Calculated properties

According to DFT-PBE, Sc₂PbHfO₆ (#148) (P = 3 GPa) has a calculated smallest direct gap of 3.316 eV.
At the DFT-PBEsol level, B3PAs2 (Imm2) (+0.8% biaxial strain in the (100) plane) shows a calculated smallest direct gap of 1.716 eV.